First-principles data

compound	space group	functional	result
HoFeO₃ (holmium ferrite)	Pnma	r2SCAN+U	Λ50 (r2SCAN+U phonon BTE, 300 K) 56.7 nm; r2SCAN+U BTE 4ph share of heat-carrying phonon scattering at T = 300 K 10.0 %
FeO₂₄P₆V₃	R3	r2SCAN+U	Λ50 (r2SCAN+U phonon BTE, 300 K) 3.5 nm; r2SCAN+U BTE 4ph share of heat-carrying phonon scattering at T = 300 K 26.0 %
Mg₂O₈Ti₃	P6₃mc	r2SCAN+U	Λ50 (r2SCAN+U phonon BTE, 300 K) 14.5 nm; orientation-averaged κph at 300 K with all elements monoisotopic (Boltzmann transport, r2SCAN with a Hubbard U correction) 5.04 W/m-K; r2SCAN+U BTE 4ph share of heat-carrying phonon scattering at T = 300 K 10.2 %
Li3Ni5O10	P1	r2SCAN+U	Λ50 (r2SCAN+U phonon BTE, 300 K) 27.0 nm; r2SCAN+U BTE 4ph share of heat-carrying phonon scattering at T = 300 K 5.8 %
Mg₂MnNb₂O₈	C2/c	r2SCAN+U	Λ50 (r2SCAN+U phonon BTE, 300 K) 27.4 nm; r2SCAN+U BTE 4ph share of heat-carrying phonon scattering at T = 300 K 6.0 %
Ni₉O₁₀Zn	P-1	r2SCAN+U	Λ50 (r2SCAN+U phonon BTE, 300 K) 89.2 nm; r2SCAN+U BTE 4ph share of heat-carrying phonon scattering at T = 300 K 6.0 %
spinel nickel orthogermanate	-	r2SCAN+U	Λ50 (r2SCAN+U phonon BTE, 300 K) 183.3 nm; r2SCAN+U BTE 4ph share of heat-carrying phonon scattering at T = 300 K 3.0 %; enhancement of lattice thermal conductivity by isotopic purification at 300 K (r2SCAN+U) 3.4 %
CoO₉Se₃Sr₂	P-1	r2SCAN+U	Λ50 (r2SCAN+U phonon BTE, 300 K) 17.8 nm; r2SCAN+U BTE 4ph share of heat-carrying phonon scattering at T = 300 K 14.9 %
KV(HPO4)(PO4)	Pc	r2SCAN+U	Λ50 (r2SCAN+U phonon BTE, 300 K) 3.8 nm; r2SCAN+U BTE 4ph share of heat-carrying phonon scattering at T = 300 K 26.0 %
O₈V₃Zn	Iba2	r2SCAN+U	Λ50 (r2SCAN+U phonon BTE, 300 K) 17.0 nm; r2SCAN+U BTE 4ph share of heat-carrying phonon scattering at T = 300 K 17.0 %
F₇LiO₅V₄	P1	r2SCAN+U	Λ50 (r2SCAN+U phonon BTE, 300 K) 20.0 nm; r2SCAN+U BTE 4ph share of heat-carrying phonon scattering at T = 300 K 5.7 %
Lu2NiMnO6	P21/c	r2SCAN+U	Λ50 (r2SCAN+U phonon BTE, 300 K) 66.0 nm; r2SCAN+U BTE 4ph share of heat-carrying phonon scattering at T = 300 K 9.4 %
Ba₄Mn₃O₁₀	Cmce	r2SCAN+U	Λ50 (r2SCAN+U phonon BTE, 300 K) 21.8 nm; r2SCAN+U BTE 4ph share of heat-carrying phonon scattering at T = 300 K 9.5 %
CuCrO2	R-3m	r2SCAN+U	Λ50 (r2SCAN+U phonon BTE, 300 K) 109.0 nm; r2SCAN+U BTE 4ph share of heat-carrying phonon scattering at T = 300 K 17.0 %
GeNiO₄Zn	P4₁22	r2SCAN+U	Λ50 (r2SCAN+U phonon BTE, 300 K) 179.8 nm; r2SCAN+U BTE 4ph share of heat-carrying phonon scattering at T = 300 K 2.9 %
BaMn2Si2O7	C2/c	r2SCAN+U	Λ50 (r2SCAN+U phonon BTE, 300 K) 25.4 nm; r2SCAN+U BTE 4ph share of heat-carrying phonon scattering at T = 300 K 17.4 %
Cu3MgV4O14	P1	r2SCAN+U	Λ50 (r2SCAN+U phonon BTE, 300 K) 4.0 nm; r2SCAN+U BTE 4ph share of heat-carrying phonon scattering at T = 300 K 34.2 %
NiV₂O₆ (nickel(II) metavanadate)	C2/m	r2SCAN+U	Λ50 (r2SCAN+U phonon BTE, 300 K) 10.0 nm; r2SCAN+U BTE 4ph share of heat-carrying phonon scattering at T = 300 K 8.0 %
NiO	Fm-3m	r2SCAN+U	Λ50 (r2SCAN+U phonon BTE, 300 K) 161.2 nm; four-phonon contribution to the total scattering of heat-carrying phonons at 300 K (r2SCAN+U) 9.32 %
BaCo2Si2O7	C2/c	r2SCAN+U	Λ50 (r2SCAN+U phonon BTE, 300 K) 32.8 nm; r2SCAN+U BTE 4ph share of heat-carrying phonon scattering at T = 300 K 14.0 %
Cu₃(PO₄)₂ (copper(II) orthophosphate)	P-1	r2SCAN+U	Λ50 (r2SCAN+U phonon BTE, 300 K) 21.5 nm; r2SCAN+U BTE 4ph share of heat-carrying phonon scattering at T = 300 K 15.8 %
CoMg₂Nb₂O₈	C2/c	r2SCAN+U	Λ50 (r2SCAN+U phonon BTE, 300 K) 28.7 nm; r2SCAN+U BTE 4ph share of heat-carrying phonon scattering at T = 300 K 6.0 %
MgMo₂O₄	Fd-3m	r2SCAN+U	Λ50 (r2SCAN+U phonon BTE, 300 K) 163.5 nm; r2SCAN+U BTE 4ph share of heat-carrying phonon scattering at T = 300 K 21.0 %; κL/κL,bulk for 50 nm grains at 300 K (r2SCAN+U) 31.2 %
CoNaO₃Rb	C2/c	r2SCAN+U	Λ50 (r2SCAN+U phonon BTE, 300 K) 13.8 nm; r2SCAN+U BTE 4ph share of heat-carrying phonon scattering at T = 300 K 10.1 %; enhancement of lattice thermal conductivity by isotopic purification at 300 K (r2SCAN+U) 0.34 %